Computed values

| Formula | System | Theory | Remark | Adsorption energy before reaction (negative if bound) [eV] | Reaction energy (from the separated reactants to the product) [eV] |
|---|---|---|---|---|---|
| Ge(111) surface with each topmost Ge atom bonded to one Br atom | etch step (*Ge)3GeBr + HBr(g) → (*Ge)2GeBr2 + *GeH (HBr breaking the Ge-Ge back bond), simulation box with 1.25 nm² in-plane area | RPBE//r2SCAN+rVV10 | not checked against measurements | 0.05 | 2.90 |